Simulation summary

Compound; Symmetry; System; Functional; Calculated band gap E_g [eV]
PdNi3Si2; P-3m1; at 6 GPa; optB86b-vdW; 0.00
monoclinic Sn4Si4C5Ge3; #6; -2.25% biaxial strain parallel to (100), zero out-of-plane strain; PBEsol; 0.00